Q: What does r2SCAN give for the point defect Si_i in ordered In0.5Al0.5P (P-4m2) (remark: the guest may have taken a host atom's site)?
A: The distance between Si and its nearest neighbor P in the +4 charge state is 2.26 angstrom.